Formula & Space group & Functional & Remark & Energy relative to the P21/c phase [meV/atom] \\
\hline
orthorhombic samarium disulfide & Pbcm, #57 & PET-OMat-S (machine-learned potential) & doubtful: it includes the strain energy of another functional's geometry & 52.17 \\